Within r²SCAN+rVV10, La-substituted GaN in the layered hexagonal phase, kept flat, with La at 33.3% cation-site occupancy (stress-free, one quasi-random Ga32La16N48 cell) (remark: not checked against measurements) is found to have a lattice constant a of 3.580 Å and a c of 5.343 Å. Within r²SCAN, wurtzite AlN with Mg on 8.33% of the cation sites and Si on 8.33% of the cation sites ((0001) film at -1% biaxial strain, one quasi-random Al40Mg4Si4N48 cell) (remark: not checked against measurements) is found to have a lattice constant a of 3.082 Å and a c of 5.018 Å. Within r²SCAN, Cu (copper) [Fm-3m] (under a constant hydrostatic pressure of 8 GPa) is found to have an a of 3.521 Å. In experiments on Cu (fcc, Fm-3m) at ambient pressure, a = 3.61 Å (298 K). Be-substituted rocksalt MgO (4 Be_Mg per 16-f.u. cell) (one quasi-random cell, (001) film at +1% biaxial strain, space group P1, pseudocubic axes a ≤ b) was studied in LDA (remark: not checked against measurements), where its a equals 4.155 Å, its unit cell parameter b equals 4.157 Å, its lattice constant c equals 4.116 Å, its volume per formula unit equals 17.75 Å^3 and its maximum angular distortion of the unit cell from 90° equals 1.4 °. w-BeO:Mg with Mg at 50% of cation sites (stress-free, one quasi-random Be24Mg24O48 cell) was studied in PBEsol (remark: not checked against measurements), where its lattice constant a equals 3.051 Å and its c equals 4.548 Å. zb-Al0.67Sc0.33N:La with La on 4.17% of cation sites (stress-free, one quasi-random Al30Sc16La2N48 cell) was studied in r²SCAN+rVV10 (remark: not checked against measurements), where its lattice constant a equals 4.579 Å. wurtzite Zn0.67Mg0.33O with Ca on 4.17% of the cation sites (stress-free, one quasi-random Zn30Mg16Ca2O48 cell) was studied in LDA (remark: not checked against measurements), where its lattice constant a equals 3.228 Å and its c equals 5.119 Å. Hf0.5Zr0.5O2:Cr (Pca2₁, 18.8% cation-site substitution, 4.69% of O sites vacant for charge balance) (stress-free, one quasi-random Hf13Zr13Cr6O61 cell) was studied in HSE06 (remark: not checked against measurements), where its lattice constant a equals 5.208 Å, its b-axis lattice parameter equals 5.028 Å and its c equals 5.059 Å. silicon-doped wurtzite Al0.67Sc0.33N (6.25% of the cation sites) with 2.08% compensating cation vacancies (stress-free, one quasi-random Al28Sc16Si3N48 cell) was studied in r²SCAN (remark: not checked against measurements), where its lattice constant a equals 3.249 Å and its c equals 5.035 Å. Within HSE06, wurtzite GaN co-doped with Sr (12.5% of cation sites) and Ti (12.5% of cation sites) (stress-free, one quasi-random Ga36Sr6Ti6N48 cell) (remark: not checked against measurements) is found to have a lattice constant a of 3.302 Å and a c of 5.278 Å. orthorhombic Pca2_1 ZrO2 with Al and Sc on 6.25% and 6.25% of the cation sites and compensating V_O on 3.12% of the O sites (stress-free, one quasi-random Zr28Al2Sc2O62 cell) was studied in r²SCAN+rVV10 (remark: not checked against measurements; a more distorted form of the stress-free polar phase is lower), where its lattice constant a equals 5.240 Å, its b-axis lattice parameter equals 5.054 Å and its c equals 5.081 Å. Within r²SCAN, wurtzite-phase GaN ((0001) film at +1% biaxial strain) (remark: not checked against measurements) is found to have a lattice constant a of 3.216 Å and a c of 5.160 Å.